gas-phase dissociative ionization e⁻ + 1-C4F8 → CF2CFCF2CF2⁺ + F + 2 e⁻, parent molecule: octafluoro-1-butene | B2GP-PLYP-D3(BJ)//ωB97X-D3(BJ) (remark: this method's mean absolute error is over its lab check's limit) | minimum energy thermochemically required for the reaction at 0 K: 13.93 eV
gas-phase dissociative electron attachment e⁻ + AlHMeCl → AlHMe⁻ + Cl | B2GP-PLYP-D3(BJ)//ωB97X-D3(BJ) (remark: not checked against measurements) | minimum energy thermochemically required for the reaction at 0 K: 4.35 eV
the gas-phase dissociative electron attachment e⁻ + C2F5I → CF2I⁻ + CF3, parent molecule: pentafluoroiodoethane | PBE0-D3(BJ)//ωB97X-D3(BJ) (remark: not checked against measurements) | minimum energy thermochemically required for the reaction at 0 K: 1.36 eV
reaction IrCl2(NH2)(g) + e⁻ → IrCl2⁻(g) + NH2⁺(g) + e⁻ | ωB97M-V//ωB97X-D3(BJ) (remark: not checked against measurements) | minimum energy thermochemically required for the reaction at 0 K: 10.60 eV
dissociative electron ionisation of isolated C6F14 to CF3CF2CFCF2CF2CF3⁺ + F + 2e⁻ (cation rearranged), parent molecule: perfluorohexane | ωB97M-V//ωB97X-D3(BJ) | minimum energy thermochemically required for the reaction at 0 K: 14.05 eV
the gas-phase dissociative ionization e⁻ + CHF2Br → CF2Br⁺ + H + 2 e⁻ | CCSD(T)//ωB97X-D3(BJ) | minimum energy thermochemically required for the reaction at 0 K: 12.65 eV
gas-phase dissociative ionization e⁻ + Zn(OtBu)2 → Zn(OtBu) + OtBu⁺ (rearranged) + 2 e⁻ | B2GP-PLYP-D3(BJ)//ωB97X-D3(BJ) (remark: not checked against measurements) | minimum energy thermochemically required for the reaction at 0 K: 9.58 eV
dissociative ionization of gaseous Sn(SH)4 to Sn(SH)3⁺ + SH + 2e⁻ by electron impact | ωB97M-V//ωB97X-D3(BJ) (remark: not checked against measurements) | minimum energy thermochemically required for the reaction at 0 K: 10.08 eV
the gas-phase ion-pair formation e⁻ + PbCl3 → PbCl2⁺ + Cl⁻ + e⁻ | B2GP-PLYP-D3(BJ)//ωB97X-D3(BJ) (remark: not checked against measurements) | minimum energy thermochemically required for the reaction at 0 K: 7.43 eV
gas-phase ion-pair formation e⁻ + NiPr2 → NiPr⁺ (rearranged) + iPr⁻ + e⁻, parent molecule: diisopropylaminyl radical | CCSD(T)//ωB97X-D3(BJ) (remark: not checked against measurements) | minimum energy thermochemically required for the reaction at 0 K: 9.84 eV
gas-phase dissociative electron attachment e⁻ + WCl5(OEt) → WCl4(OEt) + Cl⁻ | B2GP-PLYP-D3(BJ)//ωB97X-D3(BJ) (remark: not checked against measurements) | minimum energy thermochemically required for the reaction at 0 K: -0.99 eV
GeCl3⁺ formation from gas-phase GeCl3I (e⁻ + GeCl3I → GeCl3⁺ + I + 2e⁻) | CCSD(T)//ωB97X-D3(BJ) (remark: not checked against measurements) | minimum energy thermochemically required for the reaction at 0 K: 10.98 eV
gas-phase dissociative ionization e⁻ + TiCl2(NEt2) → TiCl(NEt2) + Cl⁺ + 2 e⁻ | B2GP-PLYP-D3(BJ)//ωB97X-D3(BJ) (remark: not checked against measurements) | minimum energy thermochemically required for the reaction at 0 K: 17.77 eV
gas-phase dissociative electron attachment e⁻ + HfCp2Me → HfCp2⁻ + CH3 | r2SCAN-D4//ωB97X-D3(BJ) (remark: not checked against measurements) | minimum energy thermochemically required for the reaction at 0 K: 2.62 eV
gas-phase dissociative electron attachment e⁻ + PtMe2(cod) → PtMe(cod)⁻ (rearranged) + CH3, cod: 1,5-cyclooctadiene | ωB97M-V//ωB97X-D3(BJ) (remark: not checked against measurements) | minimum energy thermochemically required for the reaction at 0 K: 1.87 eV
the gas-phase ion-pair formation e⁻ + SbH2(vinyl) → SbH(vinyl)⁺ + H⁻ + e⁻ | PBE0-D3(BJ)//ωB97X-D3(BJ) (remark: not checked against measurements) | minimum energy thermochemically required for the reaction at 0 K: 9.85 eV
the gas-phase dissociative ionization e⁻ + NtBu → (CH3)2CN⁺ (rearranged) + CH3 + 2 e⁻, parent molecule: tert-butylnitrene | PBE0-D3(BJ)//ωB97X-D3(BJ) (remark: not checked against measurements) | minimum energy thermochemically required for the reaction at 0 K: 7.09 eV
the gas-phase dissociative electron attachment e⁻ + TiH2F → TiHF + H⁻ | PBE0-D3(BJ)//ωB97X-D3(BJ) (remark: not checked against measurements) | minimum energy thermochemically required for the reaction at 0 K: 1.96 eV
electron-induced fragmentation of a free W(OH) molecule into a singly charged tungsten cation, neutral OH and 2 outgoing electrons | PBE0-D3(BJ)//ωB97X-D3(BJ) (remark: not checked against measurements; a ground state's spin is unsure) | minimum energy thermochemically required for the reaction at 0 K: 11.89 eV
gas-phase electron-impact dissociative ionization GeHFCl + e⁻ → F⁺ + GeHCl + 2e⁻ | B2GP-PLYP-D3(BJ)//ωB97X-D3(BJ) (remark: not checked against measurements) | minimum energy thermochemically required for the reaction at 0 K: 21.19 eV
SiCl2⁺ formation from gas-phase SiCl2I (e⁻ + SiCl2I → SiCl2⁺ + I + 2e⁻) | CCSD(T)//ωB97X-D3(BJ) (remark: not checked against measurements) | minimum energy thermochemically required for the reaction at 0 K: 10.92 eV
reaction CoH(CO)3(g) + e⁻ → CoH(CO)2⁻(g) + CO⁺(g) + e⁻ | B2GP-PLYP-D3(BJ)//ωB97X-D3(BJ) (remark: not checked against measurements; the double hybrid and the other functionals disagree; spin-contaminated) | minimum energy thermochemically required for the reaction at 0 K: 16.11 eV
MoH2Cl⁻ formation by electron attachment to gas-phase MoH2Cl2 with loss of a neutral chlorine atom | ωB97M-V//ωB97X-D3(BJ) (remark: not checked against measurements) | minimum energy thermochemically required for the reaction at 0 K: 1.99 eV
Cl⁻ + SiClI2⁺ ion-pair channel of gas-phase SiCl2I2 under electron impact | B2GP-PLYP-D3(BJ)//ωB97X-D3(BJ) (remark: not checked against measurements) | minimum energy thermochemically required for the reaction at 0 K: 8.17 eV
gas-phase dissociative electron attachment e⁻ + SnH(vinyl) → Sn(vinyl) + H⁻ | PBE0-D3(BJ)//ωB97X-D3(BJ) (remark: not checked against measurements) | minimum energy thermochemically required for the reaction at 0 K: 1.93 eV
gas-phase dissociative electron attachment e⁻ + ZnH(OSiMe3) → ZnH⁻ + OSiMe3 | B2GP-PLYP-D3(BJ)//ωB97X-D3(BJ) (remark: not checked against measurements) | minimum energy thermochemically required for the reaction at 0 K: 3.97 eV
MoO⁺ formation from gas-phase MoOCl (e⁻ + MoOCl → MoO⁺ + Cl + 2e⁻) | CCSD(T)//ωB97X-D3(BJ) (remark: not checked against measurements; some of this molecule's thresholds have a large triples correction; a ground state's spin is unsure) | minimum energy thermochemically required for the reaction at 0 K: 12.16 eV
CrOI2 + O⁻ channel of DEA to gaseous CrO2I2 | r2SCAN-D4//ωB97X-D3(BJ) (remark: not checked against measurements; the double hybrid and the other functionals disagree) | minimum energy thermochemically required for the reaction at 0 K: 3.33 eV
gas-phase ion-pair formation e⁻ + SiMe2(iBu) → SiMe(iBu)⁺ + CH3⁻ + e⁻ | B2GP-PLYP-D3(BJ)//ωB97X-D3(BJ) (remark: not checked against measurements) | minimum energy thermochemically required for the reaction at 0 K: 10.05 eV
gas-phase dissociative ionization e⁻ + CF3OO → CF3O⁺ (much stretched) + O + 2 e⁻, parent molecule: trifluoromethylperoxyl radical | PBE0-D3(BJ)//ωB97X-D3(BJ) (remark: not checked against measurements; DFT may falsely share the charge between the ion's pieces) | minimum energy thermochemically required for the reaction at 0 K: 15.37 eV
the gas-phase dissociative ionization e⁻ + GaMe(OH) → GaMe⁺ + OH + 2 e⁻ | CCSD(T)//ωB97X-D3(BJ) (remark: not checked against measurements) | minimum energy thermochemically required for the reaction at 0 K: 10.79 eV
gas-phase dissociative ionization e⁻ + FeCp(SiH3)(CO)2 → FeCp(CO)2⁺ + SiH3 + 2 e⁻ | ωB97M-V//ωB97X-D3(BJ) (remark: not checked against measurements; the double hybrid and the other functionals disagree) | minimum energy thermochemically required for the reaction at 0 K: 9.32 eV